First-principles data

When Rh incorporated on the Hf sublattice (Rh(Hf)) in monoclinic HfO2 (charge +1, spin 1, about C1 symmetry, nucleus: O with 1 Rh at 1.84 Å and 2 Hf at 2.31 to 2.33 Å, 1.84 Å from the atom with the most spin) is calculated with r2SCAN on HSE06 geometries, the net spin on the atom (in its Voronoi cell) is 0.420 electrons.
When Mo incorporated on the Si sublattice (Mo(Si)) in 4H-SiC (4H polytype, charge -1, spin 3/2, on the quasi-cubic site of Si, about Cs symmetry, nucleus: Si with 4 C at 1.84 to 1.90 Å, 3.09 Å from the atom with the most spin, mean of 2 alike) is calculated with DD-PBE0 on HSE06 geometries, the net spin on the atom (in its Voronoi cell) is 0.063 electrons.